Calculated properties

## orthorhombic Pd2GeSi in Pmma
DFT-PBEsol results
calculated density: 8.873 g/cm^3
mean NN distance: 2.529 Å
lattice parameter a: 4.810 Å
b: 4.810 Å
c lattice constant: 5.073 Å
mean Pd-site bond distance (CN = 6): 2.554 Å

## hexagonal BiLiCa in P6_3/mmc
DFT-r2SCAN results
calculated density: 5.423 g/cm^3
mean NN distance: 2.974 Å
lattice parameter a: 4.784 Å
c lattice constant: 7.909 Å
mean Li-site bond distance (CN = 3): 2.762 Å

## SrAuSn3 in I4mm
DFT-r2SCAN results
calculated density: 7.643 g/cm^3
mean NN distance: 2.926 Å
lattice parameter a: 4.987 Å
c lattice constant: 11.19 Å
mean Au-site bond distance (CN = 5): 2.765 Å

## cubic InCuMn2 in F-43m
DFT-PBEsol results
calculated density: 8.425 g/cm^3
mean NN distance: 2.642 Å
lattice parameter a: 6.102 Å
mean Cu-site bond distance (CN = 8): 2.642 Å

## rhombohedral AuYO3 in R-3c
DFT-r2SCAN results
calculated density: 8.566 g/cm^3
mean NN distance: 2.156 Å
lattice parameter a: 5.891 Å
c lattice constant: 12.92 Å
mean Au-site bond distance (CN = 6): 2.142 Å

## cubic FeAc2NaS6 in Fm-3m
DFT-r2SCAN results
calculated density: 5.552 g/cm^3
mean NN distance: 2.505 Å
lattice parameter a: 9.538 Å
first-shell ⟨d⟩ at the S site: 2.256 Å

## orthorhombic Ga4Ni2HfLu in Amm2
DFT-PBEsol results
calculated density: 10.18 g/cm^3
mean NN distance: 2.494 Å
lattice parameter a: 6.344 Å
b: 4.050 Å
c lattice constant: 9.520 Å
mean Hf-site bond distance (CN = 13): 2.945 Å

## monoclinic NbYS4 in C2/c
DFT-r2SCAN results
calculated density: 3.957 g/cm^3
mean NN distance: 2.441 Å
lattice parameter a: 7.865 Å
b: 13.49 Å
c lattice constant: 6.134 Å
∠(a, c) of the conventional cell: 126.9 degrees

## CuPtNiGa in P4/nmm
DFT-PBEsol results
calculated density: 12.74 g/cm^3
mean NN distance: 2.524 Å
lattice parameter a: 3.875 Å
c lattice constant: 6.718 Å
mean Cu-site bond distance (CN = 12): 2.578 Å

## rhombohedral CsCl3 in R-3m
DFT-HSE06 results
calculated density: 1.978 g/cm^3
mean NN distance: 2.586 Å
lattice parameter a: 5.721 Å
c lattice constant: 21.26 Å
first-shell ⟨d⟩ at the Cl site: 2.268 Å

## Ti5Fe4Ir in P4/mmm
DFT-r2SCAN results
remark: doubtful
calculated density: 7.980 g/cm^3
mean NN distance: 2.579 Å
lattice parameter a: 3.000 Å
c lattice constant: 15.15 Å
mean Ir-site bond distance (CN = 14): 2.828 Å

## trigonal V2Sn2STe7 in P3m1
r2SCAN+D3(BJ) results
calculated density: 6.412 g/cm^3
mean NN distance: 2.828 Å
lattice parameter a: 3.617 Å
c lattice constant: 28.91 Å
mean Sn-site bond distance (CN = 6): 3.033 Å

## orthorhombic BiNa2Rb in Pmmn
DFT-PBEsol results
calculated density: 3.765 g/cm^3
mean NN distance: 3.385 Å
lattice parameter a: 5.462 Å
b: 7.226 Å
c lattice constant: 7.608 Å
minimum pair distance r_min around Bi sites: 3.224 Å

## orthorhombic VMo3WC5 in Amm2
DFT-r2SCAN results
calculated density: 9.504 g/cm^3
mean NN distance: 2.173 Å
lattice parameter a: 2.803 Å
b: 2.901 Å
c lattice constant: 25.04 Å
mean V-site bond distance (CN = 6): 2.155 Å

## trigonal CuCoAlIr in P3m1
DFT-r2SCAN results
calculated density: 11.10 g/cm^3
mean NN distance: 2.514 Å
lattice parameter a: 2.689 Å
c lattice constant: 8.166 Å
mean Al-site bond distance (CN = 12): 2.601 Å

## tetragonal InAg8 in I4/mmm
DFT-r2SCAN results
calculated density: 10.16 g/cm^3

## rhombohedral Cd2Cu2PSb in R3m
DFT-PBEsol results
calculated density: 6.862 g/cm^3
mean NN distance: 2.558 Å
lattice parameter a: 4.147 Å
mean Cu-site bond distance (CN = 10): 3.006 Å

## cubic AuLi2Sb in F-43m, uniaxial strain ∥ [110]: -0.75%
DFT-PBEsol results
calculated density: 8.031 g/cm^3
mean NN distance: 2.812 Å
shortest Au–neighbor distance in the first coordination shell: 2.811 Å
longest center-to-vertex distance in the Au coordination polyhedron: 2.821 Å
mean lateral strain ε_lat: 0.281 %

## rhombohedral Be3Cd4S6Se in R3m
DFT-HSE06 results
calculated density: 4.255 g/cm^3
mean NN distance: 2.298 Å
lattice parameter a: 3.842 Å
c lattice constant: 68.52 Å
mean Be-site bond distance (CN = 4): 2.251 Å

## chalcopyrite BeSiN2 in I-42d
DFT-r2SCAN results
calculated density: 3.242 g/cm^3
mean NN distance: 1.749 Å
lattice parameter a: 4.054 Å
c lattice constant: 8.120 Å
minimum pair distance r_min around Be sites: 1.771 Å
lab value: BeSiN2 (wurtzite, P63mc): density 3.24 g/cm³ (X-ray density)

## monoclinic KScS2O8 in C2/m
DFT-r2SCAN results
calculated density: 2.596 g/cm^3
mean NN distance: 1.631 Å
lattice parameter a: 8.475 Å
b: 5.296 Å
c lattice constant: 7.892 Å
mean K-site bond distance (CN = 2): 2.857 Å
lab value: density 2.58 g/cm³ (monoclinic, KFe(SO4)2 type, X-ray density)

## Y2Mo2O7 in Fd-3m, -1% biaxial strain in the (001) plane
DFT-r2SCAN results
calculated density: 5.969 g/cm^3
mean NN distance: 2.072 Å
shortest O–neighbor distance in the first coordination shell: 2.018 Å
longest center-to-vertex distance in the O coordination polyhedron: 2.216 Å
perpendicular strain ε_⊥ along the (001) normal: 0.832 %

## Y3Al3Ta2O14 in C2
DFT-r2SCAN results
calculated density: 5.129 g/cm^3
mean NN distance: 1.854 Å
lattice parameter a: 11.61 Å
b: 7.821 Å
c lattice constant: 7.018 Å
∠(a, c) of the conventional cell: 108.5 degrees

## Sc3Cd2In in P4/mmm
DFT-PBEsol results
calculated density: 6.157 g/cm^3
mean NN distance: 3.019 Å
lattice parameter a: 3.484 Å
c lattice constant: 10.54 Å
mean Cd-site bond distance (CN = 14): 3.218 Å

## Pd2Pt2Al in I4/mmm
DFT-r2SCAN results
calculated density: 14.23 g/cm^3
mean NN distance: 2.646 Å
lattice parameter a: 2.832 Å
c lattice constant: 18.33 Å
mean Pt-site bond distance (CN = 12): 2.822 Å

## InAlS2 in C2/m
r2SCAN+rVV10 results
calculated density: 3.451 g/cm^3
mean NN distance: 2.357 Å
lattice parameter a: 10.40 Å
b: 5.775 Å
c lattice constant: 6.606 Å
∠(a, c) of the conventional cell: 92.87 degrees

## tetragonal OsKCsO4 in I-4
DFT-PBEsol results
calculated density: 4.016 g/cm^3
mean NN distance: 2.089 Å
lattice parameter a: 6.532 Å
c lattice constant: 8.261 Å
mean K-site bond distance (CN = 4): 2.649 Å

## rhombohedral PtSnTiSe6 in R3
r2SCAN+D3(BJ) results
calculated density: 6.493 g/cm^3
mean NN distance: 2.542 Å
lattice parameter a: 6.401 Å
c lattice constant: 18.07 Å
mean Se-site bond distance (CN = 3): 2.601 Å

## rhombohedral Bi2Sb2O3 in R-3m
rev-vdW-DF2 results
calculated density: 8.143 g/cm^3
mean NN distance: 2.528 Å
lattice parameter a: 3.757 Å
c lattice constant: 35.50 Å
first-shell ⟨d⟩ at the O site: 2.492 Å

## trigonal BeMnSeTe in P3m1
DFT-HSE06 results
calculated density: 4.635 g/cm^3
mean NN distance: 2.428 Å
lattice parameter a: 4.036 Å
c lattice constant: 20.61 Å
mean Mn-site bond distance (CN = 4): 2.627 Å

## orthorhombic InNb2 in Cmcm
DFT-PBEsol results
calculated density: 8.962 g/cm^3
mean NN distance: 2.839 Å
lattice parameter a: 3.493 Å
b: 13.81 Å
c lattice constant: 4.618 Å
mean Nb-site bond distance (CN = 12): 3.016 Å

## K2MgPbI6 in Fm-3m
DFT-HSE06 results
calculated density: 3.989 g/cm^3
mean NN distance: 3.205 Å
lattice parameter a: 12.13 Å
mean Mg-site bond distance (CN = 6): 2.901 Å